DFT results

ordered Si0.5Ge0.25Sn0.25 (R3m), substitutional Mg on the Sn site (Mg_{Sn}), 1 in 7
functional: DFT-r2SCAN
remark: doubtful: it includes the strain energy of another functional's geometry
substitution energy: 0.68 eV

C38-type manganese aluminum germanide, (100) surface, 9.6 Å film
functional: DFT-PBE
work function: 4.54 eV

Ti2HfCN2 (Imm2), substitutional Pb on the Ti site (Pb_{Ti}) (site 2 of 2), 1 in 10
functional: DFT-r2SCAN
lattice constant a: 3.148 Å
lattice constant b: 4.411 Å
lattice constant c: 9.453 Å
mean distance from the doped site to its 6 nearest neighbours: 2.364 Å
change in volume per atom: 4.092 %

Zr3TiPd4Sn4 (P-43m)
functional: DFT-r2SCAN
density: 8.044 g/cm³
mean distance to the nearest neighbour: 2.722 Å
lattice constant a: 6.319 Å
mean distance from Ti to its 4 nearest neighbours: 2.693 Å
mean distance from Zr to its 4 nearest neighbours: 2.751 Å

ordered Cd0.2Zn0.8S (R3m)
functional: DFT-PBEsol
remark: without LO-TO splitting
top optical phonon: 344 cm-1

ThAgPO, (100) film, about 8 Å thick (on the ordered crystal's own axes), with Hf for the outermost Th
functional: DFT-PBEsol
mean distance to the nearest neighbour: 2.320 Å
height between the outermost atoms: 5.947 Å
distance from a replaced site to the nearest atom of the rest of the film: 1.916 Å

Ti3SnS8 (P-3m1), neutral Sn-on-S antisite defect (Sn_{S}) (next to 3 Ti), 36-atom cell
functional: r²SCAN+rVV10
remark: doubtful
density of states within about 0.4 eV of the Fermi level: 0.372 states/eV per atom

RuNiGe2 (P2_1)
functional: DFT-PBEsol
volume: 13.3 Å³/atom

W2Se3Te (P-3m1), neutral Te vacancy, 36-atom cell, from the pure elements
functional: PET-MAD-S 1.6 (machine-learned potential)
remark: doubtful: it includes the strain energy of another functional's geometry
defect formation energy: 1.98 eV

diamond cubic elemental silicon, (110) surface, 5.8 Å film, hydrogen-capped
functional: DFT-HSE06
ionization energy: 5.27 eV

ordered Mg0.5Zn0.5O (I4_1/amd), (001) surface, 10.6 Å film
functional: DFT-PBE
ionization energy: 4.46 eV

TiRuO4 (Cmmm), (100) surface, 6.5 Å film
functional: DFT-PBEsol
remark: doubtful: it includes the strain energy of another functional's geometry
surface energy: 0.98 J/m2

TiRu2Al (P4/mmm), (110) surface, 8.5 Å film
functional: DFT-PBEsol
work function: 4.68 eV

Ga4Al4Si3GeO20 (P1)
functional: DFT-PBE
mean electron mass: 0.40 m_e

Nb3B2 (P4/mbm), substitutional W on the Nb site (W_{Nb}) (6-fold site), 1 in 18
functional: DFT (LDA)
density of states within about 0.4 eV of the Fermi level: 0.310 states/eV per atom

WGeSi (I4mm), Al substituting for Si, 1 in 9
functional: DFT-PBE
remark: doubtful: it includes the strain energy of another functional's geometry
substitution energy: -0.14 eV

Cu2HgSnS4 (I-42m), neutral S-on-Sn antisite defect (S_{Sn}), 32-atom cell, from the pure elements
functional: DFT-PBE
defect formation energy: 2.92 eV

PbBi4Te7 (P-3m1), neutral interstitial Pb (Pb_{i}), 36-atom cell, from the pure elements
functional: r²SCAN+rVV10
remark: doubtful: it includes the strain energy of another functional's geometry
defect formation energy: 1.53 eV

ordered In0.25Ga0.75N (P6_3mc), neutral interstitial N (N_{i}), 48-atom cell
functional: DFT-PBEsol
net spin moment of the cell: 1 μB
largest spin moment on one atom: 0.217 μB

CuZnAsBr (R3m), two-dimensional structure, 1 layer
functional: DFT (LDA)
remark: doubtful
work function: 5.26 eV

θ-Al2Cu
functional: vdW-DF-cx
density of states within about 0.2 eV of the Fermi level: 0.335 states/eV per atom

Na2LiGaAs2 (Cmce), (110) surface, 13.9 Å film
functional: PBE0@PBE
electron affinity: 2.89 eV

SiC (carborundum) (R3m), substitutional P on the Si site (P_{Si}), under -1% of biaxial strain in the (111) plane, 1 in 16
functional: PBEsol+D3(BJ)
remark: doubtful: it includes the strain energy of another functional's geometry
substitution energy: 1.44 eV

Al (aluminium), (311) thin film, about 11 Å thick
functional: DFT-PBEsol
density of states within about 0.2 eV of the Fermi level: 0.426 states/eV per atom